[r²SCAN+rVV10] orthorhombic diantimony triselenide, C_Sb center, 4c site, 5-fold coordinated by selenium, average site–Se distance 2.84 Å: distance from the C atom to its nearest neighbour, Se (charge +1) = 1.86 Å, displacement of the C atom from the lattice site (charge +1) = 1.35 Å, distance from the C atom to its nearest neighbour, Se (charge 0) = 1.90 Å, displacement of the C atom from the lattice site (charge 0) = 1.20 Å, distance from the C atom to its nearest neighbour, Se (charge -1) = 1.90 Å, displacement of the C atom from the lattice site (charge -1) = 0.93 Å
[r²SCAN+rVV10] diarsenic triselenide (As2Se3) in C2/m, C_i center: distance from the C atom to its nearest neighbour, Se (charge +2) = 1.96 Å, distance from the C atom to its nearest neighbour, Se (charge -2) = 1.90 Å